First-principles data

According to BLYP, orthorhombic Ti6W3Co2Ni intermetallic (Cmmm) (remark: doubtful: it includes the strain energy of another functional's geometry) has a formation energy referenced to the P4/mmm phases of Ti2WCo and Ti2WNi of 6.346 meV/atom.